Calculated properties

When the (010) surface of barium yttrium indium sulfide (Ba2YInS5) (space group Cmc21, no. 36) (S termination above InS) is calculated with r²SCAN+rVV10, the surface energy is 0.58 J/m2.
When the (110) surface of K-phase YSiO2N (space group C2/c) (ending in N over Si, from the bulk band edges) is calculated with HSE06, the ionization energy is 6.65 eV.
When a neutral aluminum vacancy (VAl) in niobium aluminum nitride (Nb3Al2N) (space group P4132, no. 213) (Al-rich conditions) is calculated with r²SCAN, the unrelaxed formation energy is 2.78 eV and the change of net moment is 0.0 μB.
We ran r²SCAN with HSE06 band edges on Sr vacancy in SrSi7N10 (space group Pc) (in the growth that favours it most) and found that its formation energy with Fermi level in mid gap is 2.55 eV.
When the C12H12Cl4Cu2N6(11-1) surface (space group C2/c, no. 15) (H (out of 3 H) termination above 2 H (out of 3 H) and 2 H, from the bulk band edges) is calculated with HSE06, the ionization energy is 6.30 eV.
We ran r²SCAN+rVV10 with HSE06 band edges on a selenium-on-cadmium antisite (SeCd) in Cd4 S3 Se1 (space group Pmn21, no. 31) (4b site (0.24, 0.66, 0.98), under growth conditions most favorable to the defect) (remark: further charges may be stable) and found that its formation energy with Fermi level in mid gap is 1.73 eV.
When interstitial selenium (Se_i) in Ge1 Sc2 Se4 (space group Fd-3m, no. 227) (in the growth regime where the defect forms most readily) is calculated with r²SCAN+rVV10 with HSE06 band edges (remark: further charges may be stable), the formation energy with Fermi level at valence band top (charge 0) is 1.13 eV and the formation energy with Fermi level at valence band top (charge -2) is 2.18 eV.
We ran r²SCAN on the (010) surface of LiEu2IrO6 (space group P21/c) (ending in O over O) and found that its surface energy is 1.11 J/m2.